{"formula": "rhombohedral Ga₂Al₅P₄Bi₃", "sg": "#160", "xc": "r2SCAN+D3(BJ)", "density of states N(E) averaged over approximately EF ± 0.4 eV [states/eV per atom]": 0.082}
{"formula": "orthorhombic Ir₂Ti₂Y", "sg": "#69", "xc": "HISS", "density of states N(E) averaged over approximately EF ± 0.4 eV [states/eV per atom]": 0.676}
{"formula": "cubic AlSc₃N", "sg": "#221", "xc": "MS1", "density of states N(E) averaged over approximately EF ± 0.4 eV [states/eV per atom]": 0.449}
{"formula": "monoclinic TaB₂F₈", "sg": "#12", "xc": "rVV10", "density of states N(E) averaged over approximately EF ± 0.4 eV [states/eV per atom]": 0.591}
{"formula": "monoclinic ordered YSn₀.₅Ge₀.₅", "sg": "#6", "xc": "r2SCAN", "density of states N(E) averaged over approximately EF ± 0.4 eV [states/eV per atom]": 0.485, "highest phonon frequency at q = 0 for the cell used in the calculation [cm⁻¹]": 195.8, "mixing enthalpy with respect to Cmcm YSn and Cmcm YGe [meV/atom]": 28.59}
{"formula": "Ti2Ta2Cr", "sg": "P-1", "xc": "PBEsol", "density of states N(E) averaged over approximately EF ± 0.4 eV [states/eV per atom]": 1.286, "highest phonon frequency at q = 0 for the cell used in the calculation [cm⁻¹]": 254.7}
{"formula": "monoclinic InPd₂F₈", "sg": "#12", "xc": "PBEsol+SOC", "density of states N(E) averaged over approximately EF ± 0.4 eV [states/eV per atom]": 0.241}
{"formula": "tetragonal PtMn₃As", "sg": "#115", "xc": "LDA", "density of states N(E) averaged over approximately EF ± 0.4 eV [states/eV per atom]": 1.146, "max. atomic spin moment ms [Bohr magnetons]": 2.444}